| formula | symmetry | theory | absorption of a small sphere in water (400 to 700 nm) [μm²/μm³] | absorption of a small sphere in water (700 to 1350 nm) [μm²/μm³] |
|---|---|---|---|---|
| Au3Sr3Zn8 | C2/m | DFT-r2SCAN | 20 | 3.9 |
| Ba3Pd4Sb4 | C2/m | r²SCAN+rVV10 | 21 | 8.9 |
| Ga2La6Pd | P-62m | DFT-r2SCAN | 19 | 4.4 |
| Au4Mg | I4/m | DFT-r2SCAN | 28 | 2.2 |